Compound, Space group, System, Theory, Remark, Substitution energy [eV]
NaCl-type yttrium antimonide, -, "La(Y) center, 1 in 16", GGA-PBE, doubtful: it includes the strain energy of another functional's geometry, 0.03
BaSrTi2O6, I4mm, "Fe substituting for Ti, 1 in 6", GGA-PBEsol, -, 6.39
Ga2SeS, P-6m2, "Cd substituting for Ga (next to 1 Ga and 3 Se), 1 in 16", LDA, doubtful: it includes the strain energy of another functional's geometry, 1.26
tetragonal NaAlSi, "P4/nmm, tetragonal", "Ga(Al) center, under +0.75% of biaxial strain in the (001) plane, 1 in 8", GGA-PBEsol, -, 0.20